revPBE predicts that tetragonal SnO₂ (space group P4₂/nmc) has a lowest optical phonon at the zone centre (negative if imaginary) of 52.83 cm⁻¹.

DFT-PBE predicts that cubic BaF₂ has a lowest optical phonon at the zone centre (negative if imaginary) of 166.4 cm⁻¹, a mean electronic relative permittivity of 2.329, a long-wavelength refractive index (mean over directions) of 1.526 and a birefringence (extraordinary less ordinary index) of 0.000. When it is measured, the electronic permittivity is 2.16 and the refractive index is 1.5 (emission peak 310 nm).

CHGNet 0.3.0 (machine-learned potential) gives NbMoO5 (space group I4mm) a lowest optical phonon at the zone centre (negative if imaginary) of -145.1 cm⁻¹.

PET-OMat-S (machine-learned potential) predicts that rhombohedral ZrTiNb₂N₄ (space group R3m) has a lowest optical phonon at the zone centre (negative if imaginary) of 105.4 cm⁻¹.

PET-OMAD-S (machine-learned potential) gives rhombohedral Al₂AsSb (space group R3m) (+2% biaxial strain parallel to (11-20)) a lowest optical phonon at the zone centre (negative if imaginary) of 63.88 cm⁻¹.

PET-OMAD-S (machine-learned potential) gives HfGa8 (space group I4/mmm) a lowest optical phonon at the zone centre (negative if imaginary) of -25.77 cm⁻¹.

DFT (LDA) gives B3 AlSb (-4.5% biaxial strain parallel to (001)) a lowest optical phonon at the zone centre (negative if imaginary) of 326.6 cm⁻¹, a mean electronic relative permittivity of 11.75 and a long-wavelength refractive index (mean over directions) of 3.428. Experimentally, unstrained AlSb (zincblende, F-43m) has an electronic permittivity of 9.88 (300 K) and a refractive index of 3.4 (300 K).

DFT-PBEsol predicts that Ti3Al (space group P63/mmc) has a lowest optical phonon at the zone centre (negative if imaginary) of 142.8 cm⁻¹.

MACE-MPA-0 (machine-learned potential) predicts that wurtzite AlN (space group P6₃mc) (-1% biaxial strain parallel to (0001)) has a lowest optical phonon at the zone centre (negative if imaginary) of 221.0 cm⁻¹.

PET-OMat-S+D3(BJ) (machine-learned potential) predicts that wurtzite InP (space group P6₃mc) has a lowest optical phonon at the zone centre (negative if imaginary) of 48.48 cm⁻¹.

PET-MAD-S 1.6 (machine-learned potential) predicts that monoclinic Hf₃Zr₃CN₅ (space group P2/m) has a lowest optical phonon at the zone centre (negative if imaginary) of 104.7 cm⁻¹.

MACE-MPA-0 (machine-learned potential) gives MnPtFe6 (space group P4/mmm) a lowest optical phonon at the zone centre (negative if imaginary) of 103.2 cm⁻¹.

PET-OMAD-S (machine-learned potential) gives orthorhombic GeSi₂ (space group Imm2) (+1.6% biaxial strain parallel to (001)) a lowest optical phonon at the zone centre (negative if imaginary) of 99.95 cm⁻¹.

DFT-PBE gives tetragonal BaCaSn₂O₆ (space group P4/mmm) a lowest optical phonon at the zone centre (negative if imaginary) of -125.5 cm⁻¹, a mean electronic relative permittivity of 4.626 and a long-wavelength refractive index (mean over directions) of 2.151.

DFT-PBE gives WC-type NbN (space group P-6m2) a lowest optical phonon at the zone centre (negative if imaginary) of 504.9 cm⁻¹.

DFT-PBEsol gives trigonal HgZnS₂ (space group P3m1) (with the lattice vectors of HgZnSe₂) a lowest optical phonon at the zone centre (negative if imaginary) of 44.33 cm⁻¹.